Computed values

At the r²SCAN level, a silicon-on-aluminum substitution (site 2 of 2) in tetragonal ordered Sc0.625Al0.375N in P4mm, #99 (Si doping level: 8.33%) shows a lattice constant a of 4.432 Å, a lattice constant c of 8.511 Å, a mean distance from the doped site to its 6 nearest neighbours of 2.113 Å and a change in volume per atom of 0.879 %.
According to r²SCAN, Zr substituting for Ti in TiClI2 in Ama2 (1 in 8) (remark: doubtful: the cells may differ in a second way, such as a distortion that only some of them made, so their differences needn't come from the stated change) has a density of states within about 0.4 eV of the Fermi level of 0.374 states/eV per atom, a spin polarisation near the Fermi level of 68.15 % and a largest spin moment on one atom of 1.004 μB.